r²SCAN gives monoclinic Mg3O5Ta (C2/m, #12) a density of 5.70 g/cm³, an energy above competing phases of 200 meV/atom and a cohesive energy of 5.82 eV/atom.

r²SCAN gives hexagonal Ni3PdSb3 (P63mc, #186) a density of 8.92 g/cm³, an energy above competing phases of 87 meV/atom, a cohesive energy of 3.86 eV/atom and a states at Fermi level of 0.53 per eV per atom.